r²SCAN gives CrMnCo4GaSn (P4/mmm) a density of 8.96 g/cm3, an energy relative to the most stable decomposition products of 43 meV/atom, a cohesive energy of 4.04 eV atom⁻¹ and a density of states at the Fermi energy of 0.49 per eV per atom.
r2SCAN+rVV10 predicts that ZnIn2SnN4 (I-4) has a density of 6.77 g/cm3, an energy relative to the most stable decomposition products of 15 meV/atom and a cohesive energy of 3.84 eV atom⁻¹.
r²SCAN predicts that Y5NbMo2O16 (P2/c) has a density of 5.41 g/cm3, an energy relative to the most stable decomposition products of 30 meV/atom and a cohesive energy of 6.73 eV atom⁻¹.
r2SCAN+rVV10 predicts that GeSe (Cmcm) has a density of 4.80 g/cm3, an energy relative to the most stable decomposition products of 30 meV/atom, a cohesive energy of 3.59 eV atom⁻¹ and a density of states at the Fermi energy of 0.07 per eV per atom. Experiment gives GeSe (Pnma) a density of 5.6 g/cm³ and a cohesive energy of 642 kJ/mol (heats of formation).
GGA-PBEsol gives α-Ti2O3 a density of 4.69 g/cm3, an energy relative to the most stable decomposition products of 19 meV/atom and a density of states at the Fermi energy of 0.42 per eV per atom. In experiments on Ti2O3 (R-3c), the density is 4.574 g/cm³ (X-ray).
r²SCAN predicts that zinc-blende BeS (F-43m) has a density of 2.35 g/cm3 and a cohesive energy of 4.59 eV atom⁻¹. In experiments on BeS (F-43m), the density is 2.36 g/cm³ (ZnS type) and the cohesive energy is 824 kJ/mol (heats of formation).
r2SCAN+rVV10 gives As2SeS2 (P2_1) a density of 3.83 g/cm3, an energy relative to the most stable decomposition products of 14 meV/atom and a cohesive energy of 3.15 eV atom⁻¹.
r2SCAN+rVV10 gives ordered Sn0.5Si0.5 (P6_3mc) a density of 4.52 g/cm3, an energy relative to the most stable decomposition products of 160 meV/atom and a cohesive energy of 3.96 eV atom⁻¹.
r²SCAN gives Ta2WRe (P4/nmm) a density of 18.43 g/cm3, an energy relative to the most stable decomposition products of -5 meV/atom, a cohesive energy of 8.13 eV atom⁻¹ and a density of states at the Fermi energy of 0.28 per eV per atom.
r²SCAN predicts that Rb2Ba2SbP (P-6m2) has a density of 4.49 g/cm3, an energy relative to the most stable decomposition products of 50 meV/atom and a cohesive energy of 2.81 eV atom⁻¹.
r²SCAN predicts that Ag8SF6 (R-3) has a density of 7.02 g/cm3, an energy relative to the most stable decomposition products of 11 meV/atom and a cohesive energy of 3.05 eV atom⁻¹.
r²SCAN predicts that Rb10Ca2O7 (P1) has a density of 3.73 g/cm3 and a cohesive energy of 3.11 eV atom⁻¹.
r²SCAN gives Li2BeSi5 (P2_12_12_1) a density of 2.05 g/cm3, an energy relative to the most stable decomposition products of 68 meV/atom and a cohesive energy of 3.83 eV atom⁻¹.
r2SCAN+U predicts that Cu3AsO4 (Pmn21) has a density of 5.79 g/cm3 and an energy relative to the most stable decomposition products of 43 meV/atom.
r²SCAN gives GdYAl2O6 (Pmn21) a density of 6.40 g/cm3, an energy relative to the most stable decomposition products of 2 meV/atom and a cohesive energy of 6.84 eV atom⁻¹.
GGA-PBEsol predicts that Fe3CoSi4 (P3) has a density of 6.59 g/cm3, an energy relative to the most stable decomposition products of 9 meV/atom and a density of states at the Fermi energy of 0.53 per eV per atom.